First-principles data

TPSS predicts that rhombohedral MgHg4S2Se3 (R3m) has a calculated band gap of 0.00 eV.